1. amorphous SiO<sub>2</sub> network averaging 1/6 OH group per Si atom (model stoichiometry Si<sub>36</sub>O<sub>75</sub>H<sub>6</sub>), reaction Si-OH + CH3OH → Si-OCH3 + H2O of one molecule with one Si-OH bond, at one 1.62 Å bond picked for a low product, with the attacked Si bonded to 4 O, and the leaving O to 1 H and 1 Si at an angle of 115° to the bond, in the product: r2SCAN+rVV10 (remark: the glass is a bond-switching model) distance from the attacked Si to the molecule's O 1.62 Å
2. magnesium oxide (MgO), (N<sub>O</sub> + Li<sub>Mg</sub>) complex, charge +1, spin 1/2, about C1 symmetry, nucleus: O with 6 Mg at 2.09 to 2.16 Å, 2.77 Å from the atom with the most spin: DFT-HSE06 (remark: this charge is never the stable one; the sign means little, as η is near 1) quadrupole coupling eQVzz/h of ¹⁷O -0.71 MHz, field-gradient asymmetry η 0.91
3. cubic scandium oxide (Ia-3), (N<sub>O</sub> + N<sub>O</sub>) complex, charge-state-specific ground-state geometry: DFT-HSE06 (remark: the supercell may bias an open shell's anisotropy; not checked against measurements) change in formation energy at a hydrostatic volume change of -1.5% (charge +3, Fermi level at the valence band top) 201 meV, change in formation energy at a hydrostatic volume change of +1.5% (charge +3, Fermi level at the valence band top) -206 meV, change in formation energy at -2% biaxial strain in the (001) plane in the most favourable orientation (charge +3, Fermi level at the valence band top) 303 meV, change in formation energy at -1% strain under uniaxial stress along [110] in the most favourable orientation (charge +3, Fermi level at the valence band top) 27 meV, change in formation energy at +1% strain under uniaxial stress along [110] in the most favourable orientation (charge +3, Fermi level at the valence band top) -34 meV
4. Cd_Al at the fcc Al Σ9 (221)[1-10] symmetric tilt grain boundary, one Cd per 0.48 nm² of grain boundary, 0 K tensile test along the boundary normal without Poisson contraction, 80-site bicrystal, smallest width 5.6 Å, boundary separation 14 Å, strain referenced to the pristine bicrystal length, tensile positive: DFT-PBEsol (remark: not fully relaxed) normal stress (at 24% strain) 5.5 GPa